DFT results

According to RPBE, Fe$_\text{Ta}$ in tantalum (space group Im$\bar{3}$m, cubic) (remark: it's magnetic in only some functionals) has a local magnetic moment of the Fe defect atom along the cell's of 0.00 μB.